{"compound": "substitutional fluorine impurity (F_O) in amorphous In-Ga-Zn-O of composition In:Ga:Zn = 1:1:2", "system": "at an O site originally bonded to Ga at 1.84 Å, Ga at 1.88 Å, Zn at 1.97 Å", "method": "r2SCAN", "remark": "a learned potential made the glass; not checked against measurements; one site in one model; includes a lasting rearrangement of the glass", "O vacancy filling energy relative to ½F2 (q = 0 empty, q = +1 filled, EF at the CBM, negative if exothermic) [eV]": -4.95, "O vacancy filling energy relative to ½F2 (q = +2 empty, q = +1 filled, EF at the CBM, negative if exothermic) [eV]": -4.04}
{"compound": "amorphous-phase ZrF4", "system": "reaction Zr(CH3)2* + 2 F* → Zr vacancy + ZrF2(CH3)2(g) at a top Zr atom (originally bonded to 6 F), 1.39 nm² cell", "method": "rev-vdW-DF2//r²SCAN+rVV10", "remark": "not checked against measurements; one site of one small amorphous model", "energy required for desorption of the etch product [eV]": 2.35}
{"compound": "fluorite CoSi2 Σ17 (1 -5 5)/(-7 -1 1) asymmetric 61.9° grain boundary doped with interstitial oxygen", "system": "site ranked 55 of 77 from the most stable by a learned potential, 0.99 solute atoms per nm²", "method": "LAK + Landauer transport", "remark": "the same calculation in r2SCAN missed its lab check on pure metals' clean boundaries; may depend on the cell's size; without spin, though a magnetic state lies lower; may not be converged", "ΔγGB (specific resistance change from the clean GB) [fΩ m²]": 0.48, "RA product [fΩ m²]": 3.57, "mean electron reflection probability for incidence from the (1 -5 5) grain [%]": 74.0, "mean electron reflection probability for incidence from the (-7 -1 1) grain [%]": 73.6, "conductance per area from the Landauer formula [×10¹⁵ S/m²]": 0.2067}
{"compound": "amorphous In-Ga-Zn oxide (In:Ga:Zn = 4:1:1)", "system": "In atom (bonded to 6 O at 2.15 to 2.25 Å), defect-free, quenched sample 4", "method": "r²SCAN with semicore states", "remark": "such values missed their lab check, which had only other elements; a learned potential made the glass", "indium-115 quadrupolar coupling C_Q [MHz]": -149}
{"compound": "reaction Mo(C6H6)(CO)3* → Mo(cyclo[CCHCHCHCHCH])(CO)3* + H* on Mo(110) precovered with 11.4 O per nm²", "system": "1.75 nm² cell", "method": "rev-vdW-DF2", "remark": "this method missed its lab check on clean surfaces' barriers; the layer has a lower arrangement that the search missed; the layer rearranges into a higher form than its reference, and a lower one may exist; the clean surface's cell may differ in width; it binds differently on the clean surface", "transition-state energy relative to that on the clean surface, both referenced to the gas phase [eV]": 4.06}
{"compound": "reaction Ti(N(CH3)2)(NH)* → Ti(HN(CH3)2)N* on N/Ti-terminated TiN(100)", "method": "harmonic transition-state theory on RPBE//rev-vdW-DF2", "200 °C forward rate constant, log10(k/s⁻¹)": -2.7, "300 °C forward rate constant, log10(k/s⁻¹)": 0.1, "400 °C forward rate constant, log10(k/s⁻¹)": 2.1, "300 °C reverse rate constant, log10(k/s⁻¹)": 6.8}
{"compound": "free-standing fluorite (Fm-3m) CeO2(110) slab with 8 cation layers", "system": "with 1 H2O taken up on each face per 42 Å² cell", "method": "r²SCAN on r²SCAN+rVV10 geometries", "remark": "not checked against measurements; sensitive to the arrangement of H", "absolute electrostatic potential energy difference between the vacuum regions on either side of the slab [eV]": 0.04}
{"compound": "α-quartz silica", "system": "defect pair of C replacing Si and an interstitial H atom, charge +1, atom: C with 3 O at 1.28 to 1.29 Å, part of the defect", "method": "r2SCAN", "ground-state Bader charge of C [e]": 2.42}